monoclinic potassium hydrosulfide (KSH) in P2$_{1}$/m; r²SCAN; shear modulus 7.5 GPa; Young's modulus 19.4 GPa; Poisson ratio 0.30; density 1.73 g/cm³; hydrostatic bulk modulus 15.7 GPa; universal anisotropy index 2.8 [experimental value: KSH (hexagonal, R-3m): density 1.69 g/cm³ (298 K)]
tetragonal HfTiIn$_{2}$ in P4/mmm; r²SCAN; shear modulus 61.7 GPa; Young's modulus 154 GPa; Poisson ratio 0.25; density 9.33 g/cm³; hydrostatic bulk modulus 101 GPa; universal anisotropy index 0.41
orthorhombic ThNbN$_{3}$ in Cmcm; r²SCAN; shear modulus 69.1 GPa; Young's modulus 183 GPa; Poisson ratio 0.33; density 8.13 g/cm³; hydrostatic bulk modulus 171 GPa; universal anisotropy index 0.94
tetragonal Mg$_{2}$Ag$_{9}$Sn in P4/mmm; r²SCAN; shear modulus 26.7 GPa; Young's modulus 72.7 GPa; Poisson ratio 0.36; density 8.80 g/cm³; hydrostatic bulk modulus 88.4 GPa; universal anisotropy index 2.3
Cu(BF4)F in P4/n; r²SCAN; shear modulus 15.8 GPa; Young's modulus 42.9 GPa; Poisson ratio 0.36; density 3.73 g/cm³; hydrostatic bulk modulus 46.2 GPa; universal anisotropy index 40
triclinic C$_{6}$H$_{5}$IN$_{2}$O$_{2}$ in P-1; r²SCAN+rVV10; shear modulus 7.9 GPa; Young's modulus 20.4 GPa; Poisson ratio 0.29; density 2.39 g/cm³; hydrostatic bulk modulus 12.7 GPa; universal anisotropy index 7.4
monoclinic V$_{2}$MoF$_{8}$ in C2/m; r²SCAN+U; shear modulus 31.7 GPa; Young's modulus 84.1 GPa; Poisson ratio 0.33; density 4.13 g/cm³; hydrostatic bulk modulus 78.5 GPa; universal anisotropy index 2.4
skutterudite iridium triphosphide in Im-3; r²SCAN; shear modulus 128 GPa; Young's modulus 311 GPa; Poisson ratio 0.22; density 7.28 g/cm³; hydrostatic bulk modulus 183 GPa; universal anisotropy index 0.00 [experimental value: density 7.36 g/cm³ (skutterudite)]
tetragonal ScZr$_{2}$TiBi$_{2}$ in I4mm; r²SCAN; shear modulus 24.9 GPa; Young's modulus 67.0 GPa; Poisson ratio 0.35; density 8.07 g/cm³; hydrostatic bulk modulus 70.5 GPa; universal anisotropy index 1.7
Li15Au4 in I-43d; r²SCAN; shear modulus 13.3 GPa; Young's modulus 34.8 GPa; Poisson ratio 0.30; density 4.76 g/cm³; hydrostatic bulk modulus 29.6 GPa; universal anisotropy index 0.22
tetragonal MgGa in I4$_{1}$/a; r²SCAN; shear modulus 23.1 GPa; Young's modulus 61.0 GPa; Poisson ratio 0.32; density 4.12 g/cm³; hydrostatic bulk modulus 56.9 GPa; universal anisotropy index 2.0
cubic MgCu$_{4}$Ga in F-43m; r²SCAN; shear modulus 34.9 GPa; Young's modulus 95.3 GPa; Poisson ratio 0.37; density 7.19 g/cm³; hydrostatic bulk modulus 118 GPa; universal anisotropy index 0.48